Simulation summary

triclinic Al4PtPd9 (space group P1), two dopants in close proximity by r2SCAN -> shortest Pt–Pt distance 2.745 Å
W2Ni5Pt (space group P-4m2), far pair by r2SCAN -> shortest Pt–Pt distance 4.606 Å
Hf10Pd5Pt (space group P4/mmm), middle pair by r2SCAN -> shortest Pt–Pt distance 4.627 Å